DFT results

[DFT-HSE06] alpha-Al2O3 [R-3c], interstitial N, charge +1, spin 1, about C1 symmetry, nucleus: O with 4 Al at 1.87 to 1.99 Å, 2.47 Å from the atom with the most spin (remark: a lower, rearranged state exists; the ground state is unsure): ¹⁷O hyperfine coupling (Axx + Ayy + Azz)/3 = -8.81 MHz, uniaxial hyperfine constant b of the oxygen-17 nucleus (A∥ = a + 2b) = -4.30 MHz, ¹⁷O quadrupole coupling constant = 2.35 MHz, electric field gradient asymmetry parameter = 0.40, spin density integrated over the atom's Voronoi cell = 0.045 electrons, PAW-sphere s spin population of the atom = 0.002 electrons
[DD-PBE0 on HSE06 geometries] alpha-quartz SiO2 [P3221], vacancy of Si, charge -1, spin 1/2, about C1 symmetry, nucleus: O with 2 Si at 1.61 Å, 2.5 Å from the atom with the most spin (remark: this charge is never the stable one): ¹⁷O hyperfine coupling (Axx + Ayy + Azz)/3 = -20.0 MHz, uniaxial hyperfine constant b of the oxygen-17 nucleus (A∥ = a + 2b) = -6.42 MHz, ¹⁷O quadrupole coupling constant = -5.68 MHz, spin density integrated over the atom's Voronoi cell = 0.032 electrons
[PBEsol on HSE06 geometries] baddeleyite-type hafnium(IV) oxide, Fe_Hf center, charge +2, spin 3, about C1 symmetry, nucleus: O with 1 Fe at 1.85 Å and 2 Hf at 2.10 Å, 1.85 Å from the atom with the most spin (remark: a lower, rearranged state exists; not a gapped ground state in this method): ¹⁷O hyperfine coupling (Axx + Ayy + Azz)/3 = -1.90 MHz, uniaxial hyperfine constant b of the oxygen-17 nucleus (A∥ = a + 2b) = 2.12 MHz, ¹⁷O quadrupole coupling constant = -3.70 MHz, spin density integrated over the atom's Voronoi cell = 0.105 electrons